First-principles data

Q: What does HSE06 on r2SCAN geometries give for an O atom (bonded to 2 Ga and 1 Zn; 2.50 Å from the defect) at interstitial H (charge -1; as a hydroxyl; nearest metals Zn at 2.5 Å, In at 2.5 Å, In at 2.7 Å, Zn at 2.7 Å and Zn at 2.8 Å) in a-InGaZnO$_4$ model prepared by cooling at 270 K/ps (remark: such values missed their lab check; a learned potential made the glass; the structure isn't a minimum in HSE06; it may ionize in a larger cell; metals trap two of the electrons, and in HSE06 such forms are almost never as stable as charge +1; includes a lasting rearrangement of the glass)?
A: The quadrupole coupling C_Q of ¹⁷O is 5.30 MHz.